{"formula": "uncovered cubic TaN(100) in a distorted form", "case": "reaction [C5H4N]* + MoO2Cl2 → Cl* + [C5H4N]MoO2Cl* at a full inhibitor layer of pyridine (bound by pyridine → C5H4N* + ½ H2; 5.2 per nm²), supercell area of 1.54 nm²", "xc": "optB88-vdW//r²SCAN+rVV10", "remark": "not checked against measurements; a higher saddle may lie on the way; from a constrained structure, not a true saddle; its electronic state is in doubt; the ideal slab's distortion is peculiar to this cell; the reference layer relaxed to a lower form; the top is only an upper limit; the top may be a constrained point on the way into the layer", "transition-state energy relative to the separated reactants [eV]": 2.30}
{"formula": "hydroxylated monoclinic HfO2(-111), with 2.3 terminal OH and 2.3 bridging OH per nm²", "case": "reaction O-H* + Ru(EtCp)2 → O-Ru(EtCp)* + EtCpH (Ru(EtCp)2 = bis(ethylcyclopentadienyl)ruthenium) at a full inhibitor layer of aniline (bound by aniline + OH* → C6H6N* + H2O; 4.6 per nm²), less one molecule per cell,, 1.31 nm² cell, gas at 10 Pa", "xc": "transition-state theory on r²SCAN+rVV10", "remark": "not checked against measurements; from a constrained structure, not a true saddle; with estimated vibrations", "Ea(from adsorbed state, 250 °C) in the Arrhenius rate law [eV]": 6.29, "log10 of the prefactor of the reaction from the adsorbed state in s⁻¹ at 250 °C": 13.2, "log10[k(250 °C)/s⁻¹] for the adsorbed precursor state reacting": -47.5, "log10 of the reactive sticking probability at 250 °C": -58.9}
{"formula": "clean TiN(100) surface", "case": "tricarbonyl(trimethylenemethane)ruthenium adsorbed on a full inhibitor layer of imidazole (bound by imidazole → C3H3N2* + ½ H2; 3.9 per nm²), less one molecule per cell,, surface cell area 1.78 nm², p = 10 Pa", "xc": "transition-state theory on optB88-vdW//r²SCAN+rVV10", "remark": "not checked against measurements; with estimated vibrations", "log₁₀ of the equilibrium fractional surface coverage of the undissociated molecule at 250 °C, reactions excluded": -1.6}
{"formula": "α-cristobalite SiO2(101) with 4.9 Cl per nm²", "case": "reaction Cl* + Hf(MeCp)2Me(OMe) → Me* + Hf(MeCp)2Cl(OMe) (Hf(MeCp)2Me(OMe) = methoxo(methyl)bis(methylcyclopentadienyl)hafnium), 1.63 nm² cell, gas at 10 Pa", "xc": "transition-state theory on r²SCAN+rVV10", "remark": "this method missed its lab check on sticking probabilities; a higher saddle may lie on the way; with estimated vibrations", "log10 of the prefactor of the reaction from the adsorbed state in s⁻¹ at 250 °C": 9.4, "log10[k(250 °C)/s⁻¹] for the adsorbed precursor state reacting": -1.6}
{"formula": "bare amorphous Al2O3", "case": "reaction Mo(PhEt)2 → Mo(PhEt)* + PhEt (Mo(PhEt)2 = bis(ethylbenzene)molybdenum), 1.11 nm² cell", "xc": "optB88-vdW//r²SCAN+rVV10", "remark": "r2SCAN+rVV10 missed its lab check on barriers; a lower path may exist; crowded by its periodic images; from a constrained structure, not a true saddle; includes a rearrangement of the surface; one patch of a glass that a learned potential made", "energy barrier with respect to the adsorbed state [eV]": 1.26}
{"formula": "clean (110) surface of tungsten", "case": "reaction Hf(NMe2)4 → Hf(NMe2)3* + NMe2* (Hf(NMe2)4 = tetrakis(dimethylamido)hafnium) at a full inhibitor layer of pentanenitrile (bound by BuCN → C5H8N* + ½ H2; 2.7 per nm²), surface cell area 1.48 nm², p = 10 Pa", "xc": "transition-state theory on optB88-vdW//r²SCAN+rVV10", "remark": "not checked against measurements; the product can fall back, so it assumes a further step that takes 1 s; with estimated vibrations", "log10 of the net rate per site in s⁻¹ at 150 °C, ignoring competing reactions": -22.6, "log10 of the net rate per site in s⁻¹ at 250 °C, ignoring competing reactions": -22.1, "log10 of the net rate per site in s⁻¹ at 350 °C, ignoring competing reactions": -21.7}
{"formula": "clean (0001) surface of ruthenium", "case": "reaction Ru(tmm)(CO)3 → Ru(tmm)(CO)3* (between the inhibitors; Ru(tmm)(CO)3 = tricarbonyl(trimethylenemethane)ruthenium) at a full inhibitor layer of (dimethylamino)dimethyl(octyl)silane (bound by SiMe2(nOct)(NMe2) → SiC12H28N* + ½ H2; 1.9 per nm²), surface cell area 1.57 nm², p = 10 Pa", "xc": "transition-state theory on optB88-vdW//r²SCAN+rVV10", "remark": "not checked against measurements; from a constrained structure, not a true saddle; the top may be a constrained point on the way into the layer; with estimated vibrations", "log10 of the net rate per site in s⁻¹ at 150 °C, ignoring competing reactions": 4.2, "log10 of the net rate per site in s⁻¹ at 250 °C, ignoring competing reactions": 3.9, "log10 of the net rate per site in s⁻¹ at 350 °C, ignoring competing reactions": 3.2}
{"formula": "bare NiAl(110)", "case": "tetrakis(ethylmethylamido)hafnium adsorbed, 0.92 nm² cell", "xc": "optB88-vdW//r²SCAN+rVV10", "remark": "not checked against measurements; crowded by its periodic images", "energy change on adsorption of the intact molecule (negative if bound) [eV]": -2.27}
{"formula": "(2×1)-reconstructed Si(100) with each dimer capped by one NH₂ and one H (NH₂ groups all on the same side of the row)", "case": "tricarbonyl(2,3-dimethylbutadiene)ruthenium adsorbed, supercell area of 1.18 nm²", "xc": "r²SCAN+rVV10", "nearest-neighbor distance from the molecule's O to surface H [Å]": 2.25}
{"formula": "a-Ta₂O₅ (4.7 OH/nm²)", "case": "H2 adsorbed on a full inhibitor layer of ethanol (bound by EtOH + OH* → C2H5O* + H2O; 4.7 per nm²), supercell area of 1.27 nm²", "xc": "transition-state theory on HSE06-D3(BJ)//r²SCAN+rVV10", "remark": "r2SCAN+rVV10 missed its lab check on layers' densities and losses; one patch of a glass that a learned potential made; the slab has a lower form", "Arrhenius activation energy of molecular desorption at 250 °C [eV]": 0.01, "log10 of the rate coefficient for molecular desorption in s⁻¹ at 150 °C": 12.6, "log10 of the rate coefficient for molecular desorption in s⁻¹ at 250 °C": 12.6, "log10 of the rate coefficient for molecular desorption in s⁻¹ at 350 °C": 12.6, "log10 of the rate coefficient for molecular desorption in s⁻¹ at 450 °C": 12.6}
{"formula": "amorphous MoO3 with 4.1 OH per nm² (a model of molybdenum's native oxide)", "case": "reaction Ru(tmm)(CO)3 → Ru(tmm)(CO)2* + CO (Ru(tmm)(CO)3 = tricarbonyl(trimethylenemethane)ruthenium) at a full inhibitor layer of acetic acid (bound by AcOH + OH* → C2H3O2* + H2O; 4.1 per nm²), less one molecule per cell,, 1.46 nm² cell, gas at 10 Pa", "xc": "transition-state theory on rev-vdW-DF2//r²SCAN+rVV10", "remark": "not checked against measurements; a structure isn't fully relaxed; from a constrained structure, not a true saddle; one patch of a glass that a learned potential made; the reference layer relaxed to a lower form; with estimated vibrations", "log10[k(250 °C)/s⁻¹] for the adsorbed precursor state reacting": -2.6}
{"formula": "MoOCl₄-reacted amorphous WO₃ (4.1 OH/nm², tungsten native-oxide model), i.e. after O-H* + MoOCl₄ → O-MoOCl₃* + HCl", "case": "H2 adsorbed, supercell area of 1.46 nm²", "xc": "transition-state theory on HSE06-D3(BJ)//r²SCAN+rVV10", "remark": "not checked against measurements; one patch of a glass that a learned potential made; the precursor's own reaction is doubtful; the reference surface relaxed to a lower form", "Arrhenius activation energy of molecular desorption at 250 °C [eV]": 0.04, "log10 of the rate coefficient for molecular desorption in s⁻¹ at 150 °C": 12.4, "log10 of the rate coefficient for molecular desorption in s⁻¹ at 250 °C": 12.5, "log10 of the rate coefficient for molecular desorption in s⁻¹ at 350 °C": 12.6, "log10 of the rate coefficient for molecular desorption in s⁻¹ at 450 °C": 12.6}
{"formula": "wurtzite CoO(0001) with 5.7 bridging OH per nm² (a model of native cobalt oxide)", "case": "reaction C4H9O3P* + H* + H2O → BuPO3H2 + OH* at a full inhibitor layer of butylphosphonic acid (bound by BuPO3H2 → PC4H10O3* + H*; 2.8 per nm²), supercell area of 1.40 nm²", "xc": "optB88-vdW//r²SCAN+rVV10", "remark": "r2SCAN+rVV10 missed its lab check on layers' densities and losses; a higher saddle may lie on the way; an unconfirmed saddle; this method nearly closes the oxide's gap", "transition-state energy relative to the separated reactants [eV]": 0.70}
{"formula": "clean (111) surface of rhodium", "case": "reaction HfCl4 → HfCl4* (between the inhibitors) at a full inhibitor layer of (dimethylamino)trimethylsilane (bound by SiMe3(NMe2) → SiC5H14N* + ½ H2; 2.0 per nm²), supercell area of 0.99 nm²", "xc": "r²SCAN+rVV10", "remark": "not checked against measurements; r2SCAN+rVV10's magnetism here may be an artefact; the inhibitors move aside, over an unknown barrier", "reaction energy from the separated reactants to the adsorbed products [eV]": -1.84}
{"formula": "Cl/NH-terminated β-Si₃N₄(0001) (6.0 Cl nm⁻², 6.0 NH nm⁻²)", "case": "tricarbonyl(trimethylenemethane)ruthenium adsorbed, supercell area of 1.50 nm²", "xc": "r²SCAN+rVV10", "remark": "not checked against measurements", "energy change on adsorption of the intact molecule (negative if bound) [eV]": -0.37}
{"formula": "hydroxylated rutile SnO₂(110) (4.7 terminal and 4.7 bridging OH per nm²)", "case": "MoOCl4 adsorbed, surface cell area 1.29 nm², p = 10 Pa", "xc": "transition-state theory on HSE06-D3(BJ)//r²SCAN+rVV10", "remark": "not checked against measurements; a lower, reacted state exists; includes a surface proton's move; sensitive to the slab's thickness", "log₁₀ of the equilibrium fractional surface coverage of the undissociated molecule at 250 °C, reactions excluded": -0.1}